W2IrNi (P4/mmm) by r2SCAN meta-GGA (remark: without LO-TO splitting) -> top zone-centre optical mode 237 cm⁻¹
CdZnSSe (P3m1) by DFT (PBEsol) (remark: without LO-TO splitting) -> top zone-centre optical mode 326 cm⁻¹
Ca4La4IrRu (No. 139) by HSE06 hybrid DFT (remark: doubtful: the cell and its end members may not have kept one structure) -> energy relative to the composition-weighted average of Ca2La2Ru and Ca2La2Ir in their P4/mmm forms 5.169 meV/atom
CuInSn (No. 216) by DFT (PBEsol) -> ΔH_f -0.03 eV atom⁻¹
NbAgAu (No. 194) by HSE06 hybrid DFT -> volume per atom 17.1 Å³ per atom
ZrIrCuZn (No. 119), lattice parameters set to ZrIrPtZn values by DFT (PBEsol) -> basal-plane ρλ 18.25 10⁻¹⁶ Ω m², ρ × λ parallel to the c axis 15.40 10⁻¹⁶ Ω m²
Mn3PtP (No. 115) by DFT (PBEsol) -> magnetic moment 0.00 μB/atom
TaNbAu3 (No. 63) by LDA (VWN) -> calculated E_gap 0.00 eV
Ga3Al4P7 (R3m) by HSE06 hybrid DFT -> calculated E_gap 2.17 eV
Co3Ag2Al (No. 12) by DFT (PBEsol) (remark: without LO-TO splitting) -> top zone-centre optical mode 304 cm⁻¹
Cd4HgSTe4 (No. 160) by DFT (PBEsol) -> ΔH_f -0.35 eV atom⁻¹
V2GeN (No. 194) by HSE06 hybrid DFT -> ΔH_f -0.76 eV atom⁻¹
ZnAs (Pbca) by HSE06 hybrid DFT -> calculated min. direct gap 1.416 eV
Pd4Se (No. 114), +1.2% axial strain in the [001] direction by DFT (PBEsol) -> lowest ω_opt(Γ) (< 0 if imaginary) 68.42 cm⁻¹
W3V (No. 123) by HSE06 hybrid DFT -> calculated E_gap 0.00 eV
Sr4O3F2 (No. 12) by PET-OMAD-S (machine-learned potential) (remark: without LO-TO splitting) -> top zone-centre optical mode 404 cm⁻¹